Calculations on random vacancies on the Mo sublattice of tetragonal molybdenum disilicide (I4/mmm) (c = 3.2/100 per lattice site, or 10% relative to Mo sites only) with DFT (PBEsol) yield a smallest nearest-neighbour separation between molybdenum atoms of 3.13 angstrom, a shortest Mo–Si distance of 2.54 angstrom and a smallest nearest-neighbour separation between silicon atoms of 2.44 angstrom.